Computed values

CoPdHfSi$_2$ [I-4m2]
functional: PBEsol
elastic stiffness coefficient c$_{33}$: 327.7 GPa
elastic stiffness coefficient c$_{44}$: 86.78 GPa
intraband plasma frequency ω$_p$ (isotropic average): 4.521 eV
basal-plane Drude plasma energy ħω_p: 3.390 eV
intraband plasma frequency ω$_p$ (E ∥ c): 6.192 eV
⟨ρλ⟩ (orientational average): 12.68 10⁻¹⁶ Ω m²

Zn$_4$Ni$_3$Rh [P4/mmm]
functional: HSE06
elastic stiffness coefficient c$_{33}$: 228.5 GPa
elastic stiffness coefficient c$_{44}$: 112.0 GPa
polycrystalline Poisson's ratio ν (Hill average): 0.295
v$_L$ (polycrystal): 5.357 km/s
transverse acoustic velocity v$_T$ in polycrystalline form: 2.889 km/s
Θ$_D$ (elastic): 416.6 K

Ta2W7 [P-3m1]
functional: PBEsol
elastic stiffness coefficient c$_{33}$: 454.5 GPa
elastic stiffness coefficient c$_{44}$: 151.4 GPa
polycrystalline Poisson's ratio ν (Hill average): 0.299
v$_L$ (polycrystal): 5.048 km/s
transverse acoustic velocity v$_T$ in polycrystalline form: 2.703 km/s
Θ$_D$ (elastic): 356.4 K

NiTaP [P6$_3$/mmc]
functional: PBEsol
elastic stiffness coefficient c$_{33}$: 310.1 GPa
elastic stiffness coefficient c$_{44}$: 119.8 GPa
intraband plasma frequency ω$_p$ (isotropic average): 2.395 eV
basal-plane Drude plasma energy ħω_p: 2.448 eV
intraband plasma frequency ω$_p$ (E ∥ c): 2.285 eV
⟨ρλ⟩ (orientational average): 24.37 10⁻¹⁶ Ω m²